According to r2SCAN meta-GGA, magnesium beryllium zinc sulfide (MgBe2ZnS4) (P-42m, no. 111) has a volume per atom of 17.6 Å³ per atom.